Calculated properties

gas-phase dissociation thd → (CH3)3CCCHC(O)C(CH3)3 + O, parent molecule: the neutral radical of the 2,2,6,6-tetramethyl-3,5-heptanedionato ligand
functional: r²SCAN-D4//ωB97X-D3(BJ)
remark: not checked against measurements
bond dissociation energy at 0 K: 5.38 eV

Cl⁺ fragment ion production via e⁻ + CoHCl → CoH + Cl⁺ + 2e⁻ in the gas phase
functional: B2GP-PLYP-D3(BJ)//ωB97X-D3(BJ)
remark: not checked against measurements; spin-contaminated; an electronic state is unsure
thermochemical threshold energy at 0 K: 17.35 eV